Calculated properties

hexagonal InGaS<sub>2</sub> in P6<sub>3</sub>mc, #186, two-dimensional crystal, 2 layers / LDA (remark: doubtful) / valence band maximum below the vacuum level: 6.54 eV
tetragonal PaBr<sub>4</sub> in I4<sub>1</sub>/amd, #141, (101) surface, 11.8 Å film / r²SCAN (remark: doubtful: the cells may differ in a second way, such as a distortion that only some of them made, so their differences needn't come from the stated change) / valence band maximum below the vacuum level: 5.51 eV
wurtzite MgTe, (11-20) surface, 6.8 Å film / LDA / valence band maximum below the vacuum level: 6.06 eV
BaTe, (110) film, about 10 Å thick, with Sr for the outermost Ba / revTPSS / valence band maximum below the vacuum level: 4.35 eV
rhombohedral Pb<sub>4</sub>SnSe<sub>5</sub> in R-3m, #166, (11-20) surface, 6.6 Å film / LDA / valence band maximum below the vacuum level: 4.40 eV
cubic Sr<sub>2</sub>HfSiO<sub>6</sub> in Fm-3m, #225, (110) surface, 5.5 Å film / HSE06@PBE / valence band maximum below the vacuum level: 5.89 eV
β-ZrNCl, two-dimensional crystal, 1 layer / PBE+D3(BJ) / valence band maximum below the vacuum level: 6.67 eV
vacancy-ordered double perovskite Rb<sub>2</sub>SnBr<sub>6</sub>, (111) surface, 12.3 Å film / rSCAN / valence band maximum below the vacuum level: 6.69 eV
ScGaN2 in P3m1, (11-20) surface, 6.8 Å film / LDA / valence band maximum below the vacuum level: 4.75 eV
monoclinic Pb<sub>2</sub>SSe in P2/m, #10, (110) surface, 7.4 Å film / PBEsol / valence band maximum below the vacuum level: 5.04 eV
orthorhombic CsHClF in Ima2, #46, (010) surface, 3.4 Å film / LAK / valence band maximum below the vacuum level: 6.95 eV
trigonal Mg<sub>2</sub>SSe in P3m1, #156, (11-20) surface, 4.1 Å film / PBE+D3(BJ) / valence band maximum below the vacuum level: 6.22 eV
hexagonal MoTe<sub>2</sub>, two-dimensional crystal, 2 layers / PBEsol / valence band maximum below the vacuum level: 4.88 eV; vs measured: MoTe2 (P63/mmc): ionisation energy 4.9 eV ((0001) face, photoemission)
hexagonal Al<sub>2</sub>CO in P-6m2, #187, (11-20) surface, 6.9 Å film / r²SCAN / valence band maximum below the vacuum level: 5.38 eV
rhombohedral ScInO<sub>3</sub> in R-3, #148, (11-20) surface, 10.7 Å film / LDA / valence band maximum below the vacuum level: 6.89 eV
orthorhombic InCl in Cmcm, #63, (001) surface, 6.7 Å film / r²SCAN / valence band maximum below the vacuum level: 5.39 eV